According to LAK on r²SCAN geometries, an O atom (bonded to 3 In and 1 Zn; 3.52 Å from the defect) at an O vacancy (charge +2; the missing O was bonded to 1 In and 2 Ga; nearest metals Ga at 1.9 Å, Ga at 2.2 Å, In at 2.3 Å, Zn at 2.8 Å and Zn at 2.9 Å) in amorphous form of InGaZnO4 (remark: such values missed their lab check; a learned potential made the glass; the sign means little, as η is near 1) has a ¹⁷O quadrupolar coupling constant C_Q of -2.56 MHz.